Calculated properties

clean iridium (111) surface, ordered monolayer of the thiol C4H10S (R-SH → RS* + ½ H2, R = butyl), grafting density 4.49 molecules/nm², 2 per simulation cell by r2SCAN+rVV10 on rev-vdW-DF2 geometries (remark: this kind of calculation missed its lab check; such changes were mostly too negative) -> work function shift relative to the uncoated surface -2.09 eV
dihafnium sulfide [No. 194], crystal structure from r2SCAN by HSE06 + Boltzmann transport with a constant relaxation time (remark: the same calculation in r2SCAN missed its lab check on Hall coefficients for a constant mean free path) -> ordinary Hall coefficient R_0 at 295 K in a weak field parallel to a (negative for electron-like carriers) -14.9 ×10⁻¹⁰ m³/C, low-field ordinary Hall coefficient R_H at 295 K for B ∥ c 2.53 ×10⁻¹⁰ m³/C, directionally averaged low-field Hall coefficient R_0 at T = 295 K -9.07 ×10⁻¹⁰ m³/C
dissociative electron capture by SnH2(SiH3) in the gas phase giving SnH2 + SiH3⁻ by ωB97M-V//ωB97X-D3(BJ) (remark: not checked against measurements) -> thermodynamic energy threshold E_thr at 0 K 0.30 eV
amorphous SiO2 surface bearing 4.1 OH groups per nm², HfCl4 adsorbed on a full inhibitor layer of butanoic acid (bound by nPrCOOH + OH* → C4H7O2* + H2O; 3.4 per nm²), less one molecule per cell,, surface cell area 1.45 nm² by transition-state theory on optB88-vdW//r2SCAN+rVV10 (remark: not checked against measurements; one patch of a glass that a learned potential made; the slab has a lower form; with estimated vibrations) -> Arrhenius activation energy of molecular desorption at 250 °C 1.83 eV, log10 of the rate coefficient for molecular desorption in s⁻¹ at 150 °C -3.8, log10 of the rate coefficient for molecular desorption in s⁻¹ at 250 °C 0.3, log10 of the rate coefficient for molecular desorption in s⁻¹ at 350 °C 3.2
gaseous Ir(C2H4)⁺, cation of: (ethylene)iridium by ωB97M-V//ωB97X-D3(BJ) -> ground-state multiplicity 3
reduced-density amorphous InGaZnO4 (ρ = 4.75 g cm⁻³), 24 Ga atoms, undefected host, quenched structure no. 7 by HSE06 on r2SCAN geometries (remark: such values missed their lab check; a learned potential made the glass) -> overall mean magnitude of the ⁷¹Ga NMR quadrupolar coupling C_Q 17.7 MHz, magnitude of the ⁷¹Ga quadrupole coupling constant C_Q averaged over the 18 atoms with 4 O nearest neighbors 18.2 MHz, magnitude of the ⁷¹Ga quadrupole coupling constant C_Q averaged over the 6 atoms with 5 O nearest neighbors 16.1 MHz
an isolated pair of neutral S and Pb atoms, lowest electronic state found, head-on collision, by centre-of-mass energy by scalar-relativistic PBE0 (remark: not checked against measurements; lacks spin-orbit coupling, which matters here) -> distance of closest approach at 1 eV 1.771 angstrom, distance of closest approach at 3 eV 1.714 angstrom, distance of closest approach at 10 eV 1.580 angstrom, distance of closest approach at 30 eV 1.379 angstrom, distance of closest approach at 100 eV 1.101 angstrom
clean molybdenum (110) surface, ordered monolayer of the phosphonic acid C12H27O3P (R-PO(OH)2 → RPO3* + H2, R = dodecyl), grafting density 4.77 molecules/nm², 1 per simulation cell by rev-vdW-DF2 (remark: not checked against measurements) -> ΔE_rxn per molecule (vs uncoated surface + gas, negative if favourable) -4.11 eV, SAM formation energy per area vs the unfunctionalized surface and gas-phase precursor (favorable when negative) -19.6 eV/nm², substrate work function before coating 4.83 eV
H-covered Si(110), reaction GeCl2(g) + H* → GeHCl2* (insertion in a surface bond) at a surface Si atom, 1.25 nm² cell by transition-state theory on HSE06-D3(BJ)//r2SCAN+rVV10 (remark: not checked against measurements) -> common logarithm of the barrier-crossing frequency per free site, in s⁻¹, from the gas at 1 Torr and 400 °C -3.7, common logarithm of the barrier-crossing frequency per free site, in s⁻¹, from the gas at 1 Torr and 600 °C -2.4, common logarithm of the barrier-crossing frequency per free site, in s⁻¹, from the gas at 1 Torr and 800 °C -1.6, common logarithm of the barrier-crossing frequency per free site, in s⁻¹, from the gas at 1 Torr and 1000 °C -1.0, log10 k_ads→TS (k in s⁻¹) at 400 °C 2.9, log10 k_ads→TS (k in s⁻¹) at 600 °C 5.1
gas-phase reaction Zr(NEt2)(OMe)3 → Zr(NHEt)(OMe)3 + C2H4 by transition-state theory on ωB97M-V//PBE0-D3(BJ) (remark: not checked against measurements) -> log10 of the high-pressure-limit rate constant in s⁻¹ at 200 °C -17.2, log10 of the high-pressure-limit rate constant in s⁻¹ at 300 °C -11.8, log10 of the high-pressure-limit rate constant in s⁻¹ at 400 °C -8.0
a-Si3N4 with an areal density of 4.3 per nm² for NH2 and 4.3 per nm² for NH, reaction Mo(CO)6 → MoC6O6(NH2)* (in which the surface's Si-N bond parts, with what it took from the surface in brackets) at a full inhibitor layer of butanoic acid (bound by nPrCOOH + NH2* → C4H7O2* + NH3; 4.3 per nm²), surface cell area 1.16 nm² by r2SCAN+rVV10 (remark: an unconfirmed saddle; one patch of a glass that a learned potential made; the slab has a lower form) -> QTAIM charge of the reacting Si atom at the transition state 3.16 e, QTAIM charge of the reacting N atom at the transition state -1.62 e, QTAIM charge of the reacting C atom at the transition state 0.94 e, QTAIM charge of the reacting O atom at the transition state -1.29 e
interstitial O at the coincidence interface of tetragonal MoSi2(110) with Ti(0001), 0.71 nm² of interface per solute atom, supercell with 4:9 surface cells, rotation angle 0.1°, in-plane strains in Ti of 2.8% and 2.5% by r2SCAN (remark: not checked against measurements; an idealized interface, with no sites tried inside the Ti; the conductor would break within itself first) -> fracture-surface segregation energy of an interstitial solute relative to bulk MoSi2, solute on the MoSi2 side (negative if bound) -4.77 eV
isolated N⁰–Pb⁰ atom pair, lowest state found, repulsive part of V(R), classical collision of moving N with stationary Pb, lab-frame projectile energy by scalar-relativistic r2SCAN (remark: not checked against measurements) -> elastic stopping cross section at 107 eV 40.4 eV Å², elastic stopping cross section at 320 eV 72.3 eV Å², elastic stopping cross section at 1068 eV 122 eV Å², elastic stopping cross section at 3203 eV 172 eV Å²
B-doped wurtzite Al0.75Sc0.25N with B on 4.17% of cation sites, zero external stress, single Al34Sc12B2N48 SQS cell, concerted ferroelectric switching via layered hexagonal geometry by PBEsol (remark: the same calculation in r2SCAN+rVV10 missed its lab check; real films switch at far lower fields) -> forward intrinsic coercive field (maximum-slope estimate from the switching path) 13.6 MV/cm, intrinsic coercive field from the maximum slope of the switching path, backward 13.3 MV/cm
the gas-phase dissociative electron attachment e⁻ + OCH2CF3 → CF3CHO + H⁻, parent molecule: 2,2,2-trifluoroethoxyl radical by B2GP-PLYP-D3(BJ)//ωB97X-D3(BJ) (remark: not checked against measurements) -> thermodynamic energy threshold E_thr at 0 K 0.45 eV
4H-silicon carbide, In_Si center, 4H, hex. Si site, net charge -1, 1E+20 defects/cc, 300 K, relaxation-time approx., excl. free-carrier scattering by PBEsol (partly with r2SCAN force constants) + T-matrix and Boltzmann transport (remark: the same calculation in r2SCAN missed its lab check on dopants that give free carriers; the defect's scattering is probably a little low; from a small supercell, whose images affect the defect strongly) -> phonon frequency at 50% cumulative lattice thermal conductivity 2.6 THz, MFP below which phonons contribute 50% of the lattice thermal conductivity 640 nm
N-for-O substitution at the (010)-plane 180° ferroelectric domain wall in o-phase (Pca2_1) ZrO2, reversal of the tetragonal pattern with no offset of the polar layers, giving a local Pbca motif, -1 charge state, defect at (0.25, 0.25, 0.25) referred to the nonpolar parent lattice, oxygen site with 4-fold coordination, wall coverage of one defect per 54 Å² by LDA on r2SCAN+rVV10 geometries (remark: not checked against measurements; uncorrected for its images' field, which can attract the wall) -> trapping energy of the defect at the domain wall, positive if attractive 0.008 eV, absolute domain-to-domain energy difference of the defect 0.000 eV
reaction cyclo[CH(SiH3)CHCHCHCH]* → cyclo[CH(SiH2)CHCHCHCH]* + H* on Si-terminated C49-TiSi2(021) (axes a < c < b) by r2SCAN+rVV10//rev-vdW-DF2 (remark: not checked against measurements) -> ΔE_rxn (species adsorbed separately) -0.09 eV
glassy AlN, one Ne atom, at rest in the lowest-energy site of one cell, centered 2.47 Å from the nearest atom of the pristine glass, shortest contact Ne–Al 2.52 Å by r2SCAN+rVV10 (remark: a learned potential made the glass) -> QTAIM charge of Ne -0.08 e, maximum displacement d_max of any glass atom 0.06 angstrom, strain energy of the glass network 0.04 eV
vacuum-separated HfO2 (101) slab containing 12 cation planes and constructed from the nonpolar orthorhombic structure (space group Pbcn), indexing cell: 4.9 × 5.7 × 5.2 Å, adsorbates: none by PBEsol on r2SCAN+rVV10 geometries (remark: not checked against measurements) -> surface energy per unit area (mean of both faces) 1.58 J/m², energy above the bulk monoclinic (P21/c) polymorph 468.7 meV per cation, bulk energy of the parent phase with respect to monoclinic P21/c bulk 133.1 meV per cation, size of the vacuum-level shift from one face to the other 0.00 eV
H atom elimination from SiH2(OH)2 upon gas-phase electron capture to leave the SiH(OH)2⁻ anion by CCSD(T)//ωB97X-D3(BJ) (remark: not checked against measurements) -> thermodynamic energy threshold E_thr at 0 K 2.91 eV
CuAl2 [I4/mcm], F trapped at a vacancy of Al, F next to 2 Al, including the vacancy's formation, F taken from F2 gas, removed Al referred to the pure element by r2SCAN (remark: not checked against measurements) -> E_sol (no ZPE) -2.52 eV, solution energy E_sol including zero-point energy -2.50 eV
NH2NH on Ru(0001) with 5.9 preadsorbed NH per nm², supercell area of 1.02 nm² by RPBE//rev-vdW-DF2 (remark: the same calculation in rev-vdW-DF2 missed its lab check on clean surfaces) -> reaction energy of formation from gaseous NH3 and gaseous H2 1.76 eV, E_ads − E_ads(clean surface), positive if weaker 0.68 eV
Gd-substituted GaN in the layered hexagonal phase, kept flat, with Gd at 8.33% cation-site occupancy, on a wurtzite-phase (0001) template at 0% epitaxial strain, single quasirandom Ga44Gd4N48 supercell by LDA (remark: not checked against measurements) -> total energy difference with respect to the wurtzite-phase film 511.2 meV per formula unit
H loss from cyclo[CH(O)CH2CHCHCHCH]* to the surface, giving cyclo[CH(O)CHCHCHCHCH]* + H*, on Rh(111) by optB88-vdW//rev-vdW-DF2 (remark: the same calculation in rev-vdW-DF2 missed its lab check; the saddle is mainly another motion than the bond's breaking) -> barrier height from the adsorbed reactant to the transition state 0.46 eV
tungsten [No. 229], jump of one solute Ru atom into a neighboring W vacancy, migration path of 2.74 Å, initial-to-final site vector (0.5, 0.5, 0.5) in crystal coordinates by PBEsol (remark: not checked against measurements) -> energy barrier E_b 1.24 eV
rutile stannic oxide, Ga_Sn center, charge state -1, free-carrier scattering neglected, defect concentration 1 × 10²⁰ cm⁻³, directionally averaged by HSE06 (partly with r2SCAN force constants) + T-matrix and Boltzmann transport (remark: the same calculation in r2SCAN missed its lab check on dopants that give free carriers) -> lattice thermal conductivity at 300 K with defect scattering from the mass difference only 44.6 W m⁻¹ K⁻¹
HfZrO4 [P-1], interstitial Ti, an ordered alloy by r2SCAN (remark: this charge state isn't settled) -> d_NN(Ti–O) at q = 0 2.03 angstrom
La2C2Cl [C2/c], r2SCAN structure, axes b < c < a by HSE06 + Boltzmann transport with a constant mean free path (remark: the same calculation in r2SCAN missed its lab check; the mean Hall coefficient's sign depends on the scattering that is assumed; so anisotropic that a polycrystal's value can lie far from the mean; numerically unsure, as it hardly conducts in one direction) -> directionally averaged low-field Hall coefficient R_0 at T = 295 K 10.9 ×10⁻¹⁰ m³/C
polar orthorhombic (Pca21) HfO2 with Zr on 75% of the cation sites, with the dopants filling adjacent cation planes in turn, normal to the polar phase's c axis, stress-free, Zr24Hf8O64 cell, lowest unconstrained path found for polarization reversal in 32 formula units by r2SCAN (remark: not checked against measurements; its saddle is one of uniform reversal) -> polarization switching barrier 50.1 meV per formula unit
isolated As⁰–Rh⁰ atom pair, lowest state found, E(AB) − E(A) − E(B) by scalar-relativistic MP2 (remark: not checked against measurements) -> interaction potential at an internuclear distance of 1 Å 164.5 eV, interaction potential at an internuclear distance of 1.1 Å 100.6 eV, interaction potential at an internuclear distance of 1.2 Å 60.57 eV, interaction potential at an internuclear distance of 1.3 Å 35.34 eV, interaction potential at an internuclear distance of 1.4 Å 19.57 eV
reaction [Sc(HO2)2(H2O)4]⁺ + HO2⁻ ⇌ [Sc(HO2)3(H2O)3] + H2O in water, ligand, in any protonation state: peroxide by ωB97M-V/C-PCM//B3LYP-D4 with no outer waters (remark: the same calculation in ωB97M-V/SMD missed its lab check) -> binding constant expressed as log10 K at 25 °C 17.5